Calculated properties

r2SCANh predicts that EuAgTeF [P4/nmm, #129] has a net moment of 1.75 μB/atom.
PBEsol+SOC gives VPd₅ [Cmmm, #65] a net moment of 0.13 μB/atom.
DFT (r2SCAN) gives TaNbMn [Imma] a net moment of 0.38 μB/atom.
DFT (r2SCAN) predicts that RbCuFeTe₂ [I4̄m2, #119] (remark: not the ground state) has a net moment of 0.80 μB/atom.
DFT (r2SCAN) gives TiHf₂VO₈ [C222, #21] (+2% (100) biaxial strain, out-of-plane dimension fixed) a net moment of 0.08 μB/atom.
DFT (r2SCAN) gives Pb₂ZnReO₆ [I4/m, #87] a net moment of 0.10 μB/atom.
MS1 predicts that CaMn₃SiGe₃O₁₂ [R3̄, #148] (remark: not the ground state) has a net moment of 0.75 μB/atom.
DFT (PBEsol) predicts that RuCo₄ [I4/m, #87] (remark: doubtful) has a net moment of 0.72 μB/atom.
rev-vdW-DF2 predicts that ordered WVSe₁.₅Te₂.₅ [P3m1, #156] has a net moment of 0.14 μB/atom.
rev-vdW-DF2 predicts that VIrSe₄ [C2/m, #12] has a net moment of 0.15 μB/atom.
HISS predicts that MoCrSb₄ [Cm, #8] has a net moment of 0.00 μB/atom.
DFT (r2SCAN) gives cubic Pb₂CoWO₆ a net moment of 0.30 μB/atom.